Computed values

HSE06 hybrid DFT gives Ir<sub>2</sub>RhPt (No. 123) an electronic DOS in a window of about ±0.4 eV centered on the Fermi energy of 1.013 states/eV per atom.
DFT (PBEsol) gives Zn<sub>5</sub>In<sub>2</sub>Te<sub>4</sub>Se<sub>4</sub> (No. 5) a ΔE<sub>f</sub> of -0.5 eV/atom.
HSE06 hybrid DFT predicts that the (110) facet of CoPt<sub>3</sub> (No. 47) (4.4 Å film) has a calculated energy band gap of 0.0 eV.
MACE-MPA-0 (machine-learned potential) predicts that Nb<sub>2</sub>Co<sub>3</sub>Al (No. 194) has a single-crystal elastic constant C44 of 48.78 GPa, an isotropic Poisson ratio (VRH) of 0.339, a longitudinal wave speed c<sub>L</sub> in a polycrystal of 6.005 km/s, a v<sub>t</sub> (polycrystal) of 2.961 km/s and a θ<sub>D</sub> from elastic constants of 418.8 K.
DFT-LDA predicts that the (100) surface of HgS (Pmn21) (3.8 Å film) has an electron affinity of 4.6 eV.
DFT (PBEsol) predicts that the (100) surface of SrSnS2 (P21/m) (8.4 Å film) has an ionisation energy of 4.5 eV.
r2SCAN meta-GGA predicts that a neutral O interstitial in ScPdIn5 (P4/mmm) (28-atom cell, from the pure elements) has a formation energy of -2.4 eV.
DFT (PBEsol) gives Hg on the Zn site (HgZn) in MgLaZnIn (No. 216) (1 in 8) an energy of substitution of -0.6 eV.